Calculated properties

B19 PtTi (space group Pmma), V$_{\mathrm{Ti}}^{0}$, 32-atom cell
functional: DFT-r2SCAN
mean outward shift of the defect site's first shell of neighbours: -0.061 Å
largest shift of a host atom: 0.309 Å

Ga2AlAs3 (space group P21), neutral Ga-on-Al antisite, 24-atom cell
functional: DFT-r2SCAN
mean outward shift of the defect site's first shell of neighbours: 0.003 Å
largest shift of a host atom: 0.005 Å

tetragonal AuAgF$_4$ (space group I4/mcm), V$_{\mathrm{F}}^{0}$, 24-atom cell
functional: DFT-r2SCAN
mean outward shift of the defect site's first shell of neighbours: -0.061 Å
largest shift of a host atom: 0.185 Å

HfTiN (space group Cmmm), neutral N vacancy (next to 4 Hf and 2 Ti), 24-atom cell
functional: DFT-PBE
mean outward shift of the defect site's first shell of neighbours: 0.025 Å
largest shift of a host atom: 0.052 Å

Ni2TiAl (space group Fm-3m), neutral Al vacancy, 32-atom cell
functional: DFT-PBEsol
mean outward shift of the defect site's first shell of neighbours: -0.011 Å
largest shift of a host atom: 0.042 Å

orthorhombic Pb$_3$SnSSe$_2$Te (space group Pmmm), Pb$_{\mathrm{S}}^{0}$, 32-atom cell
functional: DFT-PBEsol
mean outward shift of the defect site's first shell of neighbours: 0.106 Å
largest shift of a host atom: 0.137 Å

Al2PAs (space group R3m), neutral Al vacancy (next to 1 As and 3 P), 28-atom cell
functional: DFT-PBEsol
mean outward shift of the defect site's first shell of neighbours: -0.117 Å
largest shift of a host atom: 0.297 Å

delta-HfN, V$_{\mathrm{Hf}}^{0}$, 32-atom cell
functional: DFT-r2SCAN
mean outward shift of the defect site's first shell of neighbours: 0.060 Å
largest shift of a host atom: 0.060 Å

trigonal Bi$_2$Mg$_2$Yb (space group P$\bar{3}$m1), V$_{\mathrm{Bi}}^{0}$, under -1.2% of biaxial strain in the (0001) plane, 30-atom cell
functional: DFT-PBE
mean outward shift of the defect site's first shell of neighbours: -0.132 Å
largest shift of a host atom: 0.423 Å

orthorhombic Nb$_2$TaCN$_2$ (space group Immm), Ta$_{\mathrm{Nb}}^{0}$, 30-atom cell
functional: DFT-r2SCAN
remark: doubtful: the cells may differ in a second way, such as a distortion that only some of them made, so their differences needn't come from the stated change
mean outward shift of the defect site's first shell of neighbours: -0.035 Å
largest shift of a host atom: 0.169 Å

Al4AsSb2P (space group Pm), neutral P vacancy, 32-atom cell
functional: DFT-r2SCAN
mean outward shift of the defect site's first shell of neighbours: -0.086 Å
largest shift of a host atom: 0.977 Å

cubic ordered Al$_{0.75}$In$_{0.25}$P (space group P$\bar{4}$3m), V$_{\mathrm{P}}^{0}$, 32-atom cell
functional: DFT-PBEsol
mean outward shift of the defect site's first shell of neighbours: -0.200 Å
largest shift of a host atom: 0.781 Å

rhombohedral AuMg$_5$ (space group R32), V$_{\mathrm{Mg}}^{0}$ (next to 2 Au and 10 Mg), 24-atom cell
functional: DFT-r2SCAN
mean outward shift of the defect site's first shell of neighbours: -0.046 Å
largest shift of a host atom: 0.240 Å

hexagonal Y$_3$SiF$_5$ (space group P$\bar{6}$2m), V$_{\mathrm{F}}^{0}$ (2-fold site), 27-atom cell
functional: DFT-PBEsol
mean outward shift of the defect site's first shell of neighbours: 0.111 Å
largest shift of a host atom: 0.210 Å

α-KHF$_2$, V$_{\mathrm{K}}^{0}$, 32-atom cell
functional: DFT-PBEsol
mean outward shift of the defect site's first shell of neighbours: 0.151 Å
largest shift of a host atom: 0.247 Å

orthorhombic SnZr$_4$Hf$_3$ (space group Pmm2), Zr$_{\mathrm{Hf}}^{0}$ (site 3 of 3), 32-atom cell
functional: DFT-PBE
mean outward shift of the defect site's first shell of neighbours: 0.010 Å
largest shift of a host atom: 0.014 Å